Calculated properties

According to RPBE, Si diffusion along the coincidence interface of Rh(111) with bcc Ta(110) (matched at 6:5 surface cells, rotated by 19.5°, Ta strained by -0.4% and -2.4%) (remark: the same calculation in r2SCAN missed its lab check; an idealized interface; metastable, as the host can rebuild around the defect; may depend on the cell's width) has a migration energy of the Si–vacancy pair on Rh sites along [-101] of 0.87 eV and a migration energy of the Si–vacancy pair on Rh sites along [1-21] of 0.87 eV.